According to r2SCAN+rVV10, one Cl2 molecule in non-crystalline TiSi₂O₆ (energetically preferred site in one glass model, centered 3.08 Å from the nearest atom of the unperturbed network, closest approach Cl–Ti at 2.97 Å, guest at rest) (remark: a learned potential made the glass; for the intact gas, which may also react with the glass) has a net Bader charge on the molecule of 0.01 e, an intramolecular bond distance of 1.983 Å, a maximum displacement magnitude among the glass matrix atoms of 0.09 Å and a strain energy stored in the glass of 0.03 eV. At the r2SCAN+rVV10 level, one H2 molecule in non-crystalline MgAl₂O₄ (at one cell's bottleneck, in a ring of 3 Al, 1 Mg and 4 O atoms, centred 1.68 Å from the nearest atom of the undisturbed glass, closest contact H to Al 1.89 Å, at the transition state) (remark: a learned potential made the glass) shows a net Bader charge on the molecule of -0.07 e, an intramolecular bond distance of 0.740 Å, a maximum displacement magnitude among the glass matrix atoms of 0.36 Å and a strain energy stored in the glass of 0.49 eV. At the r2SCAN+rVV10 level, one NH3 molecule in non-crystalline GeSe₂ (energetically preferred site in one glass model, centered 1.65 Å from the nearest atom of the unperturbed network, closest approach N–Ge at 2.00 Å, guest at rest) (remark: a learned potential made the glass; bonds of the glass change) shows a net Bader charge on the molecule of 0.10 e, a maximum bond length in the molecule of 1.042 Å, a maximum displacement magnitude among the glass matrix atoms of 1.65 Å and a strain energy stored in the glass of 1.49 eV. According to r2SCAN+rVV10, one H2 molecule in non-crystalline ZnSnO₃ (guest at the saddle point, in the migration bottleneck of one glass model, centred 1.38 Å from the nearest atom before gas insertion, tightest contact H to Zn 1.87 Å) (remark: a learned potential made the glass; bonds of the glass change; for the intact gas, which may also react with the glass; the gas reacts beyond the saddle; the energy may include a settling of the glass) has a net Bader charge on the molecule of 0.04 e, an intramolecular bond distance of 0.762 Å, a maximum displacement magnitude among the glass matrix atoms of 1.05 Å and a strain energy stored in the glass of 1.02 eV.